formula & symmetry & method & bulk modulus [GPa] \\
\hline
K2ScBO4 & I-4 & GGA-PBEsol & 72 \\
HgSn4Se5 & I4/m & PET-MAD-S 1.6 (machine-learned potential) & 52 \\
BaZnGa2Al & I-4m2 & GGA-PBEsol & 58 \\
CdCu4 & I4/m & PET-OMAD-S (machine-learned potential) & 132 \\
RbLi2Bi & Pmmn & SevenNet-0 (machine-learned potential) & 16 \\
ZrV2B2 & I4/mmm & GGA-PBEsol & 223 \\
TiPtPd2 & Cmcm & EAM (force field) & 185 \\
AgCu2VSe4 & P-42m & PET-MAD-S 1.6 (machine-learned potential) & 30 \\
TaCo2Al & P4/mmm & r²SCAN & 218 \\
AgAlSeTe & Cc & MACE-MPA-0 (machine-learned potential) & 43 \\
ZrHf3N4 & I4/mmm & PET-MAD-S 1.6 (machine-learned potential) & 225 \\
InGa2AlN2Sb2 & Pm & PET-MAD-S 1.6 (machine-learned potential) & 68 \\
ScAl5N6 & P-4m2 & PET-OMat-S (machine-learned potential) & 178 \\
In3Ga2P2Sb3 & C2 & GGA-PBEsol & 55 \\
La2AuGe & Amm2 & PET-OMat-S (machine-learned potential) & 60 \\
KLiMgSe2 & I-4m2 & PET-OMAD-S (machine-learned potential) & 23 \\